* AlScY$_{2}$O$_{6}$ [R-3], neutral Y monovacancy, 40 atoms per supercell: vdW-DF-cx net spin moment of the cell 3 μB, largest spin moment on one atom 0.534 μB